Computed values

sphalerite-type cadmium selenide
functional: SCAN+rVV10
relative energy E_rel vs. the NiAs-type polymorph: -117.4 meV atom⁻¹

SnTe (F-43m)
functional: GGA-PBEsol
relative energy E_rel vs. the NiAs-type polymorph: 299.4 meV atom⁻¹

rock-salt scandium phosphide (#225)
functional: RPA@r2SCAN
relative energy E_rel vs. the NiAs-type polymorph: -95.64 meV atom⁻¹

HfPo (F-43m)
functional: HSE06
remark: doubtful: it includes the strain energy of another functional's geometry
relative energy E_rel vs. the NiAs-type polymorph: 896.9 meV atom⁻¹

niobium monosulfide (#109)
functional: HSEsol
remark: doubtful: it includes the strain energy of another functional's geometry
relative energy E_rel vs. the NiAs-type polymorph: -1.23 meV atom⁻¹

lead(II) telluride (#194), started as wurtzite
functional: RPA@r2SCAN
relative energy E_rel vs. the NiAs-type polymorph: 150.7 meV atom⁻¹